1. Ge solute at the Σ3 (112)[1-10] STGB in fcc Ir, most stable site, one solute atom per 0.72 nm²: r2SCAN meta-GGA r_min(Ge–Ir) measured from the solute 2.58 Å, Bader charge of solute Ge 0.66 e, Voronoi volume of the Ge solute 15.4 Å3